Computed values

Within r2SCAN+rVV10, Sr-doped polar orthorhombic Hf0.75Zr0.25O2 (Pca2₁) with Sr on 6.25% of cation sites and charge-compensating vacancies on 3.12% of O sites (relaxed lattice parameters and positions (zero stress), one Hf23Zr7Sr2O62 SQS, no configurational averaging) is found to have an effective coordination number of O of 3.3 and a mean bond length of O of 2.130 Å.
monoclinic (P21/c) HfO2 with La on 12.5% of the cation sites, Ti on 6.25% of the cation sites and compensating vacancies on 3.12% of the O sites (stress-free, one quasi-random Hf26La4Ti2O62 cell) was studied in r2SCAN+rVV10, where its effective coordination number of O equals 3.2 and its mean bond length of O equals 2.122 Å.
yttrium and molybdenum co-doped ZrO2, antipolar orthorhombic phase (Pbca), at 12.5% and 6.25% of cation sites, respectively (relaxed lattice parameters and positions (zero stress), one Zr26Y4Mo2O64 SQS, no configurational averaging) was studied in r2SCAN+rVV10, where its effective coordination number of O equals 3.3 and its mean bond length of O equals 2.133 Å.
Within r2SCAN+rVV10, HfO2 with the monoclinic P21/c structure and dual cation substitution by La (6.25%) and Nb (6.25%) (relaxed lattice parameters and positions (zero stress), one Hf28La2Nb2O64 SQS, no configurational averaging) is found to have an effective coordination number of O of 3.3 and a mean bond length of O of 2.129 Å.
Within r2SCAN+rVV10, monoclinic (P21/c) ZrO2 with Al on 6.25% of the cation sites, Y on 6.25% of the cation sites and compensating vacancies on 3.12% of the O sites (stress-free, one quasi-random Zr28Al2Y2O62 cell) is found to have an effective coordination number of O of 3.3 and a mean bond length of O of 2.121 Å.
Within r2SCAN+rVV10, Hf0.5Zr0.5O2 with the monoclinic P21/c structure and 3.12% cationic substitution by Te (relaxed lattice parameters and positions (zero stress), one Zr16Hf15TeO64 SQS, no configurational averaging) is found to have an effective coordination number of O of 3.4 and a mean bond length of O of 2.135 Å.
layered hexagonal (held flat) AlN with Be on 2.08% of the cation sites and O on 2.08% of the anion sites (stress-free, one quasi-random Al47BeN47O cell) was studied in r2SCAN+rVV10, where its effective coordination number of O equals 3.9 and its mean bond length of O equals 1.955 Å.
Within r2SCAN+rVV10, 6.25 cat.% La + 3.12 cat.% Ti co-doped tetragonal ZrO2 (P42/nmc) with compensating O vacancies on 1.56% of O sites (relaxed lattice parameters and positions (zero stress), one Zr29La2TiO63 SQS, no configurational averaging) is found to have an effective coordination number of O of 3.3 and a mean bond length of O of 2.149 Å.
tetragonal (P42/nmc) Hf0.5Zr0.5O2 with La on 12.5% of the cation sites and compensating vacancies on 3.12% of the O sites (clamped to the polar phase's (111) plane at -2% biaxial strain, in its own lowest orientation, one quasi-random Hf14Zr14La4O62 cell) was studied in r2SCAN+rVV10 (remark: the tetragonal cell is distorted, and is tetragonal only on average), where its effective coordination number of O equals 3.3 and its mean bond length of O equals 2.154 Å.
Within r2SCAN+rVV10, HfO2 with the monoclinic P21/c structure and dual cation substitution by Lu (12.5%) and Nb (12.5%) (relaxed lattice parameters and positions (zero stress), one Hf24Lu4Nb4O64 SQS, no configurational averaging) is found to have an effective coordination number of O of 3.4 and a mean bond length of O of 2.122 Å.
Within r2SCAN+rVV10, wurtzite AlN co-doped with Zn on 4.17% of cation sites and O on 4.17% of anion sites (relaxed lattice parameters and positions (zero stress), one Al46Zn2N46O2 SQS, no configurational averaging) is found to have an effective coordination number of O of 3.4 and a mean bond length of O of 1.898 Å.
Within r2SCAN+rVV10, titanium-doped Hf0.5Zr0.5O2 in the polar Pca2_1 phase, Ti on 6.25% of cation sites (in-plane lattice fixed to the polar phase's (001) plane at +2% biaxial strain, most stable orientation of this phase, one Hf15Zr15Ti2O64 special quasirandom structure) is found to have an effective coordination number of O of 3.3 and a mean bond length of O of 2.127 Å.